Computed values

Task: estimate the r²SCAN+rVV10 result for orthorhombic Sr<sub>2</sub>ZnAs (space group Amm2, orthorhombic).
Answer: magnitude of e²qQ/h at the As site 59.7 MHz and As NQR frequency ν<sub>NQR</sub> (highest line) 30.7 MHz

Q: What does DFT (r2SCAN) give for Zr3NbZn2 (space group P4/mmm)?
A: The magnitude of e²qQ/h at the Zn site is 2.47 MHz and the Zn NQR frequency ν<sub>NQR</sub> (highest line) is 0.742 MHz.

Task: estimate the DFT (r2SCAN) result for KCuCdF6 (space group Imma).
Answer: magnitude of e²qQ/h at the Cu site 36.3 MHz, Cu NQR frequency ν<sub>NQR</sub> (highest line) 18.1 MHz, V<sub>zz</sub> at the Cd nucleus -11.2 ×10²¹ V/m² and η<sub>Q</sub>(Cd) 0.98

Q: What does DFT (r2SCAN) give for hexagonal La<sub>3</sub>RuGa<sub>3</sub>Ge<sub>2</sub> (space group P-62m, hexagonal)?
A: The magnitude of e²qQ/h at the Ru site is 32.5 MHz, the Ru NQR frequency ν<sub>NQR</sub> (highest line) is 9.76 MHz, the V<sub>zz</sub> at the Ga nucleus is -10.7 ×10²¹ V/m², the η<sub>Q</sub>(Ga) is 0.15, the magnitude of e²qQ/h at the Ga site is 44.4 MHz and the Ga NQR frequency ν<sub>NQR</sub> (highest line) is 22.3 MHz.